Computed values

Compound, Symmetry, Theory, DOS near EF (about ±0.2 eV) [states/eV per atom], Spin polarisation of the electronic states near the Fermi level [%], Largest single-site spin moment (m_max) [μ_B]
MnFeCo3Ni3, P4mm, r²SCAN, 0.646, -53.30, 3.328